Simulation summary

formula; symmetry; case; functional; surface energy σ [J/m2]
In₂AlSb₂As; Imm2; (100)-oriented surface, 4.4 Å thick film; PBEsol; 0.43